Calculated properties

According to DFT (PBEsol), TlPd$_5$As in P4/mmm (keeping the CdPd$_5$As lattice) (remark: without LO-TO splitting) has a highest optical phonon frequency at Γ of 252 cm⁻¹. According to SCAN+rVV10, TiTaWCu in F-43m has an average volume per atom of 15.2 A^3/atom. According to r2SCAN meta-GGA, Ba$_3$SrN$_4$Br$_2$ in P1 (keeping the Ba$_3$SrN$_4$I$_2$ lattice) has a softest optical mode frequency at q = 0 (negative if unstable) of 51.15 cm⁻¹. According to mTASK, HgMgSe$_2$ in Cm (at 4 GPa) has a calculated direct gap E$_g$,dir of 2.069 eV. According to HSE06 hybrid DFT, Sr$_4$CdHgAs$_4$ in Cm ((001) in-plane biaxial strain of +1%) has a longest Cd–X distance (X = first-shell neighbor) of 2.902 angstrom and a lattice strain Δd/d$_0$ of the (001) planes of -0.988 %. At the DFT (PBEsol) level, Pd$_4$Ni in Immm shows an average volume per atom of 13.9 A^3/atom. According to r2SCAN meta-GGA, ZnCdHgAsI$_3$ in Pm has an electron effective mass of 0.17 m_0. According to DFT-LDA, Ru$_2$CuZn in P4mm has a density of states within about 0.2 eV of the Fermi energy of 0.479 states/eV per atom and a mean Fermi velocity ⟨v$_F$⟩ of 4.594 10⁵ m/s. At the r2SCAN meta-GGA level, Co$_4$GaAl$_3$ in Pmmm shows an average volume per atom of 11.3 A^3/atom. At the r2SCAN+D3(BJ) level, WSTe in R3m ((0001) in-plane biaxial strain of -1%) shows an energy relative to the unstrained structure of 3.016 meV atom⁻¹ and a direction-averaged in-plane stress σ$_{ip}$ (positive for tension) of -2.280 GPa. According to HSE06 hybrid DFT, Cu$_2$Al$_2$SeS$_3$ in C2 (+2% [010] uniaxial strain) has an average volume per atom of 19.5 A^3/atom. At the DFT (PBEsol) level, Ti$_2$Ni$_3$Al in P4/mmm shows a softest optical mode frequency at q = 0 (negative if unstable) of 61.43 cm⁻¹. According to MACE-MPA-0 (machine-learned potential), Ba2CuSe3 in Immm has an average volume per atom of 31.1 A^3/atom. At the HSE06 hybrid DFT level, Mg$_6$TiO$_8$ in Fm-3m shows a calculated direct gap E$_g$,dir of 5.509 eV. According to HSE06 hybrid DFT, RaAl$_2$H$_6$ in R3m has a calculated E$_g$ of 2.77 eV. At the vdW-DF-cx level, MoPd$_8$ in I4/mmm shows a density of states within about 0.2 eV of the Fermi energy of 0.867 states/eV per atom. According to r2SCAN+D3(BJ), Ag$_2$N$_2$C$_2$SO in Pm has a ΔH$_f$ of -0.01 eV atom⁻¹. According to HSE12, TiInSi in Cmcm has an average volume per atom of 17.1 A^3/atom. At the r2SCAN+D3(BJ)-ATM level, Be2Zn2SeS3 in Cm shows an electron effective mass of 0.40 m_0. At the PBEsol+DMFT level, ZrCo2P2 in P-3m1 shows a largest persistent d-electron local moment in the paramagnet of 0.144 Bohr magnetons, a maximum equal-time d-shell moment of 1.384 Bohr magnetons and a quasiparticle mass enhancement factor m*/m$_b$ of 1.233. At the HSE06 hybrid DFT level, Cs$_3$CuF$_6$ in P-1 (at 6 GPa) shows a softest optical mode frequency at q = 0 (negative if unstable) of 47.80 cm⁻¹. According to HSE06 hybrid DFT, Ni$_2$GaAl in Fm-3m has a density of states within about 0.2 eV of the Fermi energy of 0.297 states/eV per atom and a mean Fermi velocity ⟨v$_F$⟩ of 10.11 10⁵ m/s. According to TPSSh, orthorhombic CuGeO$_3$ in Pmma (-1.5% [010] uniaxial strain, lateral dimensions fixed) (remark: not the ground state) has a largest local magnetic moment (spin contribution) of 0.701 Bohr magnetons. According to r2SCAN meta-GGA, KBr$_2$ in C2/m ((100) in-plane biaxial strain of +1.5%) has a softest optical mode frequency at q = 0 (negative if unstable) of 30.17 cm⁻¹. According to DFT-LDA, rutile SnO2 in P42/mnm (remark: doubtful: it includes the strain energy of another functional's geometry) has an energy relative to the Pnma phase of -139.7 meV atom⁻¹. According to PET-OMAD-S (machine-learned potential), ScIn$_4$GaN$_6$ in C2/m has a K$_0$ of 175 GPa. According to DFT-LDA, CSi$_3$ in P2/m has an average volume per atom of 14.5 A^3/atom. At the r2SCAN meta-GGA level, YScC in P2/m (+0.8% [010] uniaxial strain) shows a density of states within about 0.2 eV of the Fermi energy of 0.768 states/eV per atom, an energy relative to the unstrained structure of 0.609 meV atom⁻¹ and a uniaxial stress (+ tensile, − compressive) of 1.170 GPa. At the r2SCAN meta-GGA level, Ca$_2$O$_2$Br$_3$ in C2/m shows an average distance d$_{avg}$ from Br to the 3 nearest atoms of 2.955 angstrom. According to r2SCAN meta-GGA, ordered CuAlSe₀.₅S₀.₅Te in C2 (uniaxial ε_[010] = +3%, ε⊥ = 0) has a softest optical mode frequency at q = 0 (negative if unstable) of 59.14 cm⁻¹. At the MACE-MPA-0 (machine-learned potential) level, Ca$_3$GaO in Pm-3m ((001) in-plane biaxial strain of +1.6%) shows an average volume per atom of 22.6 A^3/atom. At the r2SCAN meta-GGA level, Sc$_5$Al$_3$N$_8$ in P4mm shows a calculated direct gap E$_g$,dir of 0.634 eV.